| Formula | Space group | Theory | Incompressibility [GPa] | measured |
|---|---|---|---|---|
| Ni6CuAg2In3 | P-6m2 | PET-OMat-S (machine-learned potential) | 108 | - |
| Al4As3P | P-43m | MACE-MPA-0+D3(BJ) (machine-learned potential) | 93 | - |
| InAlAsBi | Cm | r2SCAN+rVV10 | 52 | - |
| Nb4C4N | Cm | PET-OMAD-S (machine-learned potential) | 239 | - |
| La4BiSb | I4mm | DFT (PBE) | 49 | - |
| Mo2SSe2Te | P21/m | PET-MAD-S 1.6+D3(BJ) (machine-learned potential) | 35 | - |
| Rb2Cd8As3P3 | P2/m | SevenNet-l3i5 (machine-learned potential) | 30 | - |
| Pt | - | DFT (PBE) | 250 | bulk modulus = 278.3 GPa (fcc) |
| Mg3Cd3SeTe5 | P3m1 | MACE-MPA-0 (machine-learned potential) | 34 | - |
| ScGa2AlO6 | R3 | SevenNet-0+D3(BJ) (machine-learned potential) | 202 | - |
| In2Al4P3As3 | Cm | PET-OMat-S (machine-learned potential) | 67 | - |
| Te5Se | C2 | r2SCAN+D3(BJ) | 22 | - |
| ZnGeN2 | R3m | SevenNet-0 (machine-learned potential) | 156 | - |
| ordered Al0.75Ga0.25As | Pm-3m | DFT (r2SCAN) | 87 | - |
| AgPb | Pm-3m | PET-OMat-S (machine-learned potential) | 47 | - |
| CuAl5 | P2/m | PET-MAD-S 1.6 (machine-learned potential) | 94 | - |